{"formula": "Ta9Au2(001) surface", "sg": "I4/mmm", "xc": "r²SCAN", "surface energy [J m-2]": 2.0}
{"formula": "W2NiRu(110) surface", "sg": "I4/mmm", "case": "without spin polarization", "xc": "r²SCAN", "surface energy [J m-2]": 3.3}
{"formula": "Ag2HgSI2(100) surface", "sg": "Cmc21", "xc": "r2SCAN+rVV10", "surface energy [J m-2]": 0.2}
{"formula": "Mg4Zn2As2Te3(0001) surface", "sg": "R-3m", "xc": "r2SCAN+rVV10", "surface energy [J m-2]": 0.7}
{"formula": "LiAc2AgO4(10-1) surface", "sg": "P-1", "xc": "r²SCAN", "surface energy [J m-2]": 0.7}
{"formula": "Rh3Cu2Al4(112) surface", "sg": "I4/mmm", "xc": "r²SCAN", "surface energy [J m-2]": 1.9}
{"formula": "PdAlF6(10-1) surface", "sg": "P-1", "xc": "r²SCAN", "surface energy [J m-2]": 0.6}
{"formula": "MgCoGa4(012) surface", "sg": "Pmma", "case": "without spin polarization", "xc": "r2SCAN+rVV10", "surface energy [J m-2]": 1.2}
{"formula": "MoCd7As16(010) surface", "sg": "I222", "xc": "r²SCAN", "surface energy [J m-2]": 0.5}
{"formula": "CaGd3Tb4N8(01-12) surface", "sg": "R-3m", "xc": "r²SCAN", "surface energy [J m-2]": 1.0}
{"formula": "AgCdZnTe3", "sg": "C2/m", "case": "(11-8) surface", "xc": "r2SCAN+rVV10", "surface energy [J m-2]": 0.3}
{"formula": "Sr3PtBi2(101) surface", "sg": "Pnma", "xc": "r2SCAN+rVV10", "surface energy [J m-2]": 0.6}
{"formula": "Ba8Au9Bi9(10-11) surface", "sg": "P63mc", "xc": "r²SCAN", "remark": "perhaps lowered by a distortion", "surface energy [J m-2]": 0.5}
{"formula": "Hf13C8P3S3", "sg": "P3m1", "case": "(0001) surface", "xc": "r²SCAN", "surface energy [J m-2]": 0.0}
{"formula": "MgCdSiS4", "sg": "I-4", "case": "(001) surface", "xc": "r2SCAN+rVV10", "surface energy [J m-2]": 0.6}
{"formula": "AgCu4I5(130) surface", "sg": "I-4", "xc": "r²SCAN", "surface energy [J m-2]": 0.2}
{"formula": "CaAlO(BO3)", "sg": "Ccc2", "case": "(010) surface", "xc": "r²SCAN", "surface energy [J m-2]": 0.4}
{"formula": "Ag4CdAl3(0001) surface", "sg": "P3m1", "xc": "GGA-PBEsol", "surface energy [J m-2]": 0.7}
{"formula": "NaSrScMoO6(112) surface", "sg": "Pc", "xc": "r²SCAN", "surface energy [J m-2]": 1.2}
{"formula": "SrSc8Mg23", "sg": "P4/mmm", "case": "(111) surface", "xc": "r²SCAN", "surface energy [J m-2]": 0.9}
{"formula": "Cd4TaNb3O14(10-11) surface", "sg": "R-3m", "xc": "r²SCAN", "surface energy [J m-2]": 1.3}
{"formula": "NbMoC(01-11) surface", "sg": "P3m1", "xc": "r²SCAN", "surface energy [J m-2]": 2.3}
{"formula": "Ba4PtO6(11-20) surface", "sg": "R-3c", "xc": "r²SCAN", "surface energy [J m-2]": 0.7}
{"formula": "SnP2N4(221) surface", "sg": "Cmm2", "xc": "r2SCAN+rVV10", "remark": "may be polar", "surface energy [J m-2]": 1.7}
{"formula": "Li3SiSe4(01-1) surface", "sg": "P-1", "xc": "r2SCAN+rVV10", "surface energy [J m-2]": 0.3}
{"formula": "Sc2Ga4O9(11-20) surface", "sg": "P63/mcm", "xc": "r²SCAN", "surface energy [J m-2]": 1.3}
{"formula": "Cs3Ag2H4Br4F5(103) surface", "sg": "P-42m", "xc": "r2SCAN+rVV10", "surface energy [J m-2]": 0.3}
{"formula": "AcVO4(210) surface", "sg": "Pnma", "xc": "r2SCAN+rVV10", "surface energy [J m-2]": 0.7}
{"formula": "Ca4PrTb3Al4Te16(100) surface", "sg": "P1", "xc": "r2SCAN+rVV10", "surface energy [J m-2]": 0.5}
{"formula": "Ti6InGa(111) surface", "sg": "Pm-3", "xc": "GGA-PBEsol", "surface energy [J m-2]": 2.1}
{"formula": "Zn2(NH2)F3", "sg": "P21", "case": "(101) surface", "xc": "r²SCAN", "surface energy [J m-2]": 0.4}
{"formula": "CuRhO2(10-12) surface", "sg": "P63/mmc", "xc": "r2SCAN+U", "surface energy [J m-2]": 1.5}